{"compound": "4H-carborundum", "space_group": "P6_3mc, No. 186", "system": "Mg_Si, 4H polytype, charge +1, spin 3/2, on the quasi-cubic site of Si, about C3v symmetry, nucleus: C with 4 Si at 1.88 to 1.90 Å, 2.93 Å from the atom with the most spin, mean of 3 alike", "method": "PBEsol on HSE06 geometries", "¹³C Fermi contact term a [MHz]": 2.77, "dipolar part of the ¹³C hyperfine interaction, (A∥ − A_iso)/2 [MHz]": 1.76, "net spin within the atom's Voronoi cell [electrons]": 0.052}